DFT results

ZrNbSr2O6 (P4/mmm) by SevenNet-l3i5 (machine-learned potential) → cell volume per atom 14.2 Å³/atom
SnTaHfS6 (P3m1), at 1 GPa by MS2 → DOS within ~0.2 eV of EF 0.246 states/eV per atom
rock salt lanthanum bismuthide by PBEsol → cell volume per atom 35.3 Å³/atom
Cu3Co5 (P-6m2), on the lattice of Co5Pd3 by PW91 → DOS within ~0.2 eV of EF 0.873 states/eV per atom, spin polarization P close to the Fermi level -62.82 %, maximum site-projected spin moment 1.753 μB
calcium diazenide (CaN2) (I4/mmm) by PBE+D3(BJ) → cell volume per atom 12.5 Å³/atom
Sn2AuLi (P-3m1), -1% uniaxial strain along [0001] by TPSS → calculated band gap 0.00 eV
ordered HfS1.75Se0.25 (P3m1) by LDA → CBM effective mass 0.49 m0
Ni2GeSi (P21/m), -1.2% biaxial strain in the (001) plane by MACE-MPA-0 (machine-learned potential) → cell volume per atom 12.8 Å³/atom
PtMnF6 (R-3) by PBE (remark: not the ground state) → G_Hill 21.27 GPa, E_VRH 49.06 GPa, C11 46.24 GPa, C12 -4.70 GPa, C13 23.20 GPa, C33 63.44 GPa
Sn3TiO6 (P4/mmm) by PBEsol → theoretical density 6.566 g cm⁻³, average nearest-neighbor distance 2.120 Å, unit-cell parameter a 3.993 Å, c lattice constant 7.930 Å, avg. 1NN shell distance (Sn site) 2.657 Å
ordered Sn0.2Ge0.8S0.6Te0.4 (R3m), -1.5% uniaxial strain along [1-100] by rev-vdW-DF2 → average lateral strain 0.563 %
WO3 (Pm-3m), +3% biaxial strain in the (001) plane by PET-OMat-S (machine-learned potential) → min. optical phonon freq. at Γ (imag. as negative) -237.8 cm^-1
ordered In0.5Al0.5As (P-3m1) by LDA+SOC → DOS within ~0.2 eV of EF 0.388 states/eV per atom, mean Fermi velocity ⟨vF⟩ 6.504 10⁵ m/s
ordered NaCl0.8Br0.2 (R-3m), -2.25% biaxial strain in the (0001) plane by PBEsol0 → calculated minimum vertical band gap 6.077 eV
Ni3CoSi8 (Pmmm), at 15 GPa by PBEsol → calculated band gap 0.00 eV
ordered WS1.5Se0.5 (P3m1) by PBEsol (remark: doubtful: it includes the strain energy of another functional's geometry) → formation energy -0.83 eV atom⁻¹